Task: estimate the r²SCAN+rVV10 result for Fm-3m Co(111) on Fm-3m CaTe(100) (remark: this method failed a lab check: work of separation).
Answer: work of separation 1.35 J/m²

Q: What does DD-r²SCANH with spin-orbit coupling give for La₃GaO₆ (Cmc2₁)?
A: The excess of the least direct gap over the band gap by DD-r2SCANH is 0.13 eV.

Q: What does r²SCAN+rVV10 give for C(0001) (P6₃/mmc)/NbSb₂(20-1) (C2/m)?
A: The work of separation is 0.346 J/m², the shortest distance across is 3.59 Å and the contact potential is -0.651 eV.

Q: What does r²SCAN+rVV10 with HSE06 band edges give for a film of FeSi(110) (P2₁3) on BP(110) (F-43m)?
A: The valence offset (film less substrate) is 0.120 eV and the conduction offset (film less substrate) is -0.375 eV.